crystal	space group	system	theory	remark	result
amorphous indium zinc oxide with an atomic In:Zn ratio of 1:3	-	Zn atom (bonded to 4 O; 3.24 Å from the defect) (the lower in shift of 2 such) at an O vacancy with one H 2.2 Å away (charge -1; as H on metal; the missing O was bonded to 1 In and 3 Zn; the metals nearest to the vacant site are Zn at 1.6 Å, In at 1.9 Å, Zn at 2.1 Å, Zn at 2.2 Å and Zn at 3.2 Å)	DFT (r2SCAN)	not checked against measurements; a learned potential made the glass; the structure isn't a minimum in HSE06; it may ionize in a larger cell; metals trap two of the electrons, and in HSE06 such forms are almost never as stable as charge +1; without the cell's charged background, about 0.2 eV higher per unit of positive charge; with the core hole its sign may differ	Zn 1s XPS binding energy shift (initial-state approximation) referenced to the mean of all Zn sites in the defect-free film -0.43 eV; Zn 1s binding energy shift in the initial-state approximation, relative to the same atom without the defect 0.09 eV
Ga on As's site near the interface of Al2O3 on In0.5Ga0.5As(110)	-	9.1 Å into the In0.5Ga0.5As from interface 2, the lower (110) face of In0.5Ga0.5As against Al2O3, at a site bonded to 2 Ga + 2 In	TASK	one site in one model; the same calculation in HSE06 missed its lab check	Et − Ev (0/-1), In₀.₅Ga₀.₅As 0.34 eV; Et − Ev (-1/-2), In₀.₅Ga₀.₅As 0.60 eV
cubic osmium monosilicide (OsSi)	Pm-3m, cubic	unsupported (100) film with a thickness of 3.09 nm, made, 21-layer slab, Si-terminated on both sides	DFT (r2SCAN)	this method missed its lab check on elements' work functions; magnetic here, unlike the bulk, perhaps spuriously	workfunction ϕ 5.25 eV
amorphous SiO₂ capped with amorphous HfO₂	-	interstitial O (charge -2; 1.4 Å into the amorphous SiO2 from the interface; nearest its centre are O at 0.0 Å, Si at 1.6 Å and Hf at 2.0 Å) in a stack	PBEsol on HSE06 geometries	atoms' shifts narrowly missed their lab check; one small model of the interface; includes a wider rearrangement of the stack	defect-induced initial-state Si 2p core-level shift for one atom 1.6 Å from the defect center -0.52 eV; defect-induced initial-state Hf 4f core-level shift for one atom 2.0 Å from the defect center -0.61 eV; change in O 1s binding energy on introducing the defect (initial-state model, single atom, lower in value of 2 kinds of site 2.6 Å from the defect centre) -0.57 eV; defect-induced O 1s core-level binding energy shift (initial-state approximation, single atom at 2.6 Å from the defect centre, higher-valued of 2 groups there) -0.51 eV; defect-induced initial-state O 1s core-level shift for one atom 2.7 Å from the defect center -0.05 eV; defect-induced initial-state O 1s core-level shift for one atom 2.8 Å from the defect center -0.87 eV